Calculated properties

r2SCAN gives LaCuAs in #194 a V/N of 21.5 A^3/atom.